Simulation summary

BrClO2Pb2Zn (space group No. 8) by r2SCAN (remark: doubtful: it includes the strain energy of another functional's geometry) → Pb2ZnO2Br2–Pb2ZnO2Cl2 mixing energy (C2/m endmembers as reference) 1.772 meV/atom